Computed values

transition-state theory on rev-vdW-DF2//r2SCAN+rVV10 run on bare W(110), reaction Hf(NMe2)4 → C8H23HfN4* + H* (by C-H scission; Hf(NMe2)4 = tetrakis(dimethylamido)hafnium) at a full inhibitor layer of benzoic acid (bound by PhCOOH → C7H5O2* + ½ H2; 2.0 per nm²), less one molecule per cell,, 1.48 nm² cell, gas at 10 Pa (remark: not checked against measurements; assumes that the H is carried off; with estimated vibrations) finished: log10 of the net rate per site in s⁻¹, ignoring competing reactions (150 °C) = 4.1, log10 of the net rate per site in s⁻¹, ignoring competing reactions (250 °C) = 4.1, log10 of the net rate per site in s⁻¹, ignoring competing reactions (350 °C) = 4.0
transition-state theory on r2SCAN+rVV10 run on F-terminated amorphous HfO2 (6.7 F nm⁻²), reaction Ru(dmbd)(CO)3 → Ru(dmbd)(CO)2* + CO (Ru(dmbd)(CO)3 = tricarbonyl(2,3-dimethylbutadiene)ruthenium), 1.19 nm² cell, gas at 10 Pa (remark: this method missed its lab check on sticking probabilities; one patch of a glass that a learned potential made; the slab has a lower form) finished: log10 of the net rate per site in s⁻¹, ignoring competing reactions (150 °C) = -3.8, log10 of the net rate per site in s⁻¹, ignoring competing reactions (250 °C) = -3.4, log10 of the net rate per site in s⁻¹, ignoring competing reactions (350 °C) = -3.1, log10 of the net rate per site in s⁻¹, ignoring competing reactions (450 °C) = -2.9
transition-state theory on r2SCAN+rVV10 run on clean (111) surface of iridium, reaction MoCl5 → MoCl4* + Cl* at a full inhibitor layer of aniline (bound by aniline → aniline*; 1.3 per nm²), 1.59 nm² cell, gas at 10 Pa (remark: not checked against measurements; with estimated vibrations) finished: log10 of the net rate per site in s⁻¹, ignoring competing reactions (250 °C) = 4.1, log10 of the net rate per site in s⁻¹, ignoring competing reactions (400 °C) = 4.1, log10 of the net rate per site in s⁻¹, ignoring competing reactions (550 °C) = 4.0
transition-state theory on rev-vdW-DF2//r2SCAN+rVV10 run on clean (111) surface of copper, reaction [CH3O3S]* + Ru(tmm)(CO)3 → [CH3O3S]Ru(tmm)(CO)2* + CO (Ru(tmm)(CO)3 = tricarbonyl(trimethylenemethane)ruthenium) at a full inhibitor layer of methanesulfonic acid (bound by MeSO3H → CH3SO3* + ½ H2; 5.4 per nm²), 1.48 nm² cell, gas at 10 Pa (remark: not checked against measurements; an unconfirmed saddle; the reference layer relaxed to a lower form; with estimated vibrations) finished: log10 of the net rate per site in s⁻¹, ignoring competing reactions (150 °C) = -19.8, log10 of the net rate per site in s⁻¹, ignoring competing reactions (250 °C) = -16.3, log10 of the net rate per site in s⁻¹, ignoring competing reactions (350 °C) = -13.8
transition-state theory on r2SCAN+rVV10 run on amorphous SiO2 with 4.1 OH per nm², reaction O-[C10H23Si]* + Hf(NMe2)4 → O-Hf(NMe2)3* + [C10H23Si]NMe2 (Hf(NMe2)4 = tetrakis(dimethylamido)hafnium) at a full inhibitor layer of (dimethylamino)dimethyl(octyl)silane (bound by SiMe2(nOct)(NMe2) + H* → SiC10H23* + C2H7N; 2.8 per nm²), less one molecule per cell,, 1.45 nm² cell, gas at 10 Pa (remark: not checked against measurements; a higher saddle may lie on the way; an unconfirmed saddle; one patch of a glass that a learned potential made; other bonds change too; the reference layer relaxed to a lower form; the separated products may be too high; the slab has a lower form; with estimated vibrations) finished: log10 of the net rate per site in s⁻¹, ignoring competing reactions (150 °C) = -26.0, log10 of the net rate per site in s⁻¹, ignoring competing reactions (250 °C) = -22.2, log10 of the net rate per site in s⁻¹, ignoring competing reactions (350 °C) = -19.7
transition-state theory on r2SCAN+rVV10 run on disordered RuO2 layer on Ru(0001), with 3.8 OH per nm² (a model of ruthenium's native oxide), carrying the product of O-H* + Mo(NMe2)4 → O-Mo(NMe2)3* + HNMe2, reaction Mo(NMe2)3* + H2 → MoH(NMe2)2* + HNMe2, 1.57 nm² cell, gas at 10 Pa (remark: not checked against measurements; one patch of a glass that a learned potential made; the precursor's own reaction is doubtful) finished: log10 of the net rate per site in s⁻¹, ignoring competing reactions (150 °C) = -18.0, log10 of the net rate per site in s⁻¹, ignoring competing reactions (250 °C) = -14.1, log10 of the net rate per site in s⁻¹, ignoring competing reactions (350 °C) = -11.4, log10 of the net rate per site in s⁻¹, ignoring competing reactions (450 °C) = -9.4
transition-state theory on r2SCAN+rVV10 run on amorphous Al2O3 surface bearing 7.2 OH groups per nm², reaction GaCl3 → GaCl2* + Cl* at a full inhibitor layer of aniline (bound by aniline + OH* → C6H6N* + H2O; 4.5 per nm²), less one molecule per cell,, 1.11 nm² cell, gas at 10 Pa (remark: not checked against measurements; from a constrained structure, not a true saddle; one patch of a glass that a learned potential made; the product can fall back, so it assumes a further step that takes 1 s; the slab has a lower form; the top may be a constrained point on the way into the layer; with estimated vibrations) finished: log10 of the net rate per site in s⁻¹, ignoring competing reactions (150 °C) = 2.1, log10 of the net rate per site in s⁻¹, ignoring competing reactions (250 °C) = -0.1, log10 of the net rate per site in s⁻¹, ignoring competing reactions (350 °C) = -2.2
transition-state theory on r2SCAN+rVV10 run on bare Ru(0001), reaction Hf(MeCp)2Me2 → C14H19Hf* + H* (by C-H scission; Hf(MeCp)2Me2 = dimethylbis(methylcyclopentadienyl)hafnium) at a full inhibitor layer of aniline (bound by aniline → C6H6N* + ½ H2; 1.9 per nm²), less one molecule per cell,, 1.57 nm² cell, gas at 10 Pa (remark: not checked against measurements; assumes that the H is carried off; with estimated vibrations) finished: log10 of the net rate per site in s⁻¹, ignoring competing reactions (150 °C) = 4.1, log10 of the net rate per site in s⁻¹, ignoring competing reactions (250 °C) = 4.1, log10 of the net rate per site in s⁻¹, ignoring competing reactions (350 °C) = 4.0
transition-state theory on r2SCAN+rVV10 run on bare TiN(100) surface, reaction [C4H10Si]H* + Ru(EtCp)2 → [C4H10Si]Ru(EtCp)* + EtCpH (Ru(EtCp)2 = bis(ethylcyclopentadienyl)ruthenium) at a full inhibitor layer of butylsilane (bound by SiH3(nBu) → SiC4H11* + ½ H2; 5.6 per nm²), 1.78 nm² cell, gas at 10 Pa (remark: not checked against measurements; from a constrained structure, not a true saddle; other bonds change too; the final products' energy is unknown; with estimated vibrations) finished: log10 of the net rate per site in s⁻¹, ignoring competing reactions (150 °C) = -85.6, log10 of the net rate per site in s⁻¹, ignoring competing reactions (250 °C) = -69.4, log10 of the net rate per site in s⁻¹, ignoring competing reactions (350 °C) = -58.4
transition-state theory on optB88-vdW//r2SCAN+rVV10 run on amorphous Si3N4, surface groups: 4.3 NH2/nm² + 4.3 NH/nm², reaction N-H* + Rh(acac)3 → N-Rh(acac)2* + Hacac (Rh(acac)3 = tris(acetylacetonato)rhodium), 2.33 nm² cell, gas at 10 Pa (remark: r2SCAN+rVV10 missed its lab check on sticking probabilities; a lower path may exist; its edge-sharing tetrahedra may be unusually reactive; one patch of a glass that a learned potential made; the slab has a lower form) finished: log10 of the net rate per site in s⁻¹, ignoring competing reactions (150 °C) = -7.7, log10 of the net rate per site in s⁻¹, ignoring competing reactions (250 °C) = -6.6, log10 of the net rate per site in s⁻¹, ignoring competing reactions (350 °C) = -6.0, log10 of the net rate per site in s⁻¹, ignoring competing reactions (450 °C) = -5.6
transition-state theory on r2SCAN+rVV10 run on bare Co(0001), reaction [C4H9O3P]H* + MoO2Cl2 → [C4H9O3P]MoOCl2(OH)* at a full inhibitor layer of butylphosphonic acid (bound by BuPO3H2 → PC4H10O3* + ½ H2; 5.4 per nm²), 1.47 nm² cell, gas at 10 Pa (remark: not checked against measurements; a higher saddle may lie on the way; an unconfirmed saddle; the product can fall back, so it assumes a further step that takes 1 s; with estimated vibrations) finished: log10 of the net rate per site in s⁻¹, ignoring competing reactions (250 °C) = -26.9, log10 of the net rate per site in s⁻¹, ignoring competing reactions (400 °C) = -23.9, log10 of the net rate per site in s⁻¹, ignoring competing reactions (550 °C) = -21.9